Computed values

Crystal, Space group, Case, Theory, Remark, Result
Ag2ZnMgCs2Se4, "C222, orthorhombic", -, DFT-PBEsol, -, bulk modulus B 21 GPa
Mo2N, "R-3m, rhombohedral", 8 GPa, vdW-DF3-opt1, -, lowest q = 0 optical phonon frequency ν_opt (minus sign if imaginary) 143.9 1/cm
HfCdCu2Se2Te2, "Fmm2, orthorhombic", (001) plane strained biaxially by -0.5%, DFT-PBEsol, -, lowest q = 0 optical phonon frequency ν_opt (minus sign if imaginary) 34.38 1/cm
Ga2B2AsSb3, "R3m, rhombohedral", -, DFT-r2SCAN, -, heat of formation 0.11 eV/atom
In4CdP4Se, "R3m, rhombohedral", -, DFT-HSE06, -, average electron effective mass 0.08 m₀
Mo2WO8, "P-3m1, trigonal", (0001) plane strained biaxially by -3%, BEEF-vdW, -, DOS within ~0.4 eV of EF 0.258 states/eV per atom
Al3V, "Pm-3m, cubic", 12 GPa, DFT-HSE06, without LO-TO splitting, highest-frequency Γ mode without LO–TO splitting 427 1/cm
In2AgAsS2, "I-4m2, tetragonal", 2 GPa, PBE0, -, computed energy band gap 1.52 eV
CaCsCO3F, "P-6m2, hexagonal", -, TASK, -, average electron effective mass 1.37 m₀
InGa2Al2Sb5, R3m, -, PET-OMat-S (machine-learned potential), -, cell volume per atom 31.4 Å³/atom
TaVW2, P2/m, -, DFT-r2SCAN, -, DOS within ~0.2 eV of EF 0.861 states/eV per atom; avg. Fermi velocity vF 4.733 10⁵ m/s; Drude plasma energy ħω_p averaged over directions 7.083 eV; ⟨ρλ⟩ (orientational average) 6.584 10⁻¹⁶ Ω m²
TeSe3O8, "Ama2, orthorhombic", -, r2SCAN+D4, -, heat of formation -0.82 eV/atom
Na2SnZrS4, P2/m, -, DFT-r2SCAN, -, ω_max(Γ) of the simulation cell 301.0 1/cm
Hf2AlB6, P6/mmm, -, DFT-PBEsol, -, heat of formation -0.68 eV/atom
Rh4As4Se3S, "Cm, monoclinic", -, PBEsol0, doubtful: it includes the strain energy of another functional's geometry, "energy of mixing ΔE_mix (reference states: RhAsS and RhAsSe, both in space group Pmn21) 7.756 meV per atom"
CaAsH, "P21/m, monoclinic", -, PBEsol+SOC, -, bulk modulus B 42 GPa